Computed values

SrCa3Mg4 (P4/mmm) was studied in HSE06 (remark: doubtful: the k-mesh, or the interpolation on it, may be too coarse), where its G_Hill equals 12.79 GPa, its VRH-averaged elastic modulus E equals 32.48 GPa, its elastic constant C11 equals 51.65 GPa, its elastic constant C12 equals -1.14 GPa, its elastic constant C13 equals 19.26 GPa and its elastic constant C33 equals 33.27 GPa.

MnNi6Ga (P4/mmm) (-0.8% uniaxial strain along [001]) was studied in SevenNet-0 (machine-learned potential), where its average volume per atom equals 11 Å^3/atom.

TaVB4 (Pmma) was studied in MACE-MPA-0 (machine-learned potential), where its bulk modulus B equals 298 GPa.

Within r²SCAN, Co2CuIn4 (C2/m) is found to have a total magnetic moment per atom of 0.4 Bohr magnetons per atom.